{"formula": "DyBO₃", "sg": "P2₁2₁2₁, orthorhombic", "xc": "r2SCAN", "remark": "4f moments left out", "total magnetic moment per atom [μB/atom]": 0.00}
{"formula": "AuYSe₂", "sg": "R3̄m, rhombohedral", "xc": "r2SCAN+rVV10", "total magnetic moment per atom [μB/atom]": 0.00}
{"formula": "Nb₂O₅", "sg": "Fmm2, orthorhombic", "xc": "r2SCAN", "total magnetic moment per atom [μB/atom]": 0.00}
{"formula": "OsHfSi", "sg": "Pnma, orthorhombic", "xc": "r2SCAN", "total magnetic moment per atom [μB/atom]": 0.00}
{"formula": "ZnMg₂As₂", "sg": "I4̄2d, tetragonal", "xc": "r2SCAN+rVV10", "total magnetic moment per atom [μB/atom]": 0.00}
{"formula": "LiZrIr2", "sg": "P63/mmc", "xc": "r2SCAN", "total magnetic moment per atom [μB/atom]": 0.00}
{"formula": "Na4LiMg2AlF12", "sg": "P-1", "xc": "r2SCAN", "total magnetic moment per atom [μB/atom]": 0.00}
{"formula": "Cs₂TeO₄", "sg": "C2/m, monoclinic", "xc": "r2SCAN", "total magnetic moment per atom [μB/atom]": 0.00}
{"formula": "Os₂LuSi₂", "sg": "I4/mmm, tetragonal", "xc": "PBEsol", "total magnetic moment per atom [μB/atom]": 0.00}
{"formula": "Pr2Rh3Ir3B4", "sg": "P6/mmm", "xc": "r2SCAN+rVV10", "remark": "4f moments left out", "total magnetic moment per atom [μB/atom]": 0.00}
{"formula": "NbSeCl", "sg": "R3m, rhombohedral", "xc": "r2SCAN+rVV10", "total magnetic moment per atom [μB/atom]": 0.00}
{"formula": "Zn4BAsO4", "sg": "I-4", "xc": "r2SCAN", "total magnetic moment per atom [μB/atom]": 0.00}
{"formula": "PoTe", "sg": "Fm3̄m, cubic", "xc": "r2SCAN+rVV10", "total magnetic moment per atom [μB/atom]": 0.00}
{"formula": "Re₂Be₂N₃", "sg": "P3̄m1, trigonal", "xc": "r2SCAN", "total magnetic moment per atom [μB/atom]": 0.00}
{"formula": "CaLa2Te4", "sg": "I-42d", "xc": "r2SCAN+rVV10", "total magnetic moment per atom [μB/atom]": 0.00}
{"formula": "rorisite (CaClF)", "sg": "P4/nmm", "xc": "r2SCAN", "total magnetic moment per atom [μB/atom]": 0.00}